Q: What does r2SCAN+rVV10 on rescaled rev-vdW-DF2 geometries give for Si* on Cu(111) (Si at its most stable site, 2.0 atoms/nm²) (remark: the same calculation in rev-vdW-DF2 missed its lab check on pure metals)?
A: The adsorption energy (Si taken from solid Si, negative if exothermic) is 0.62 eV.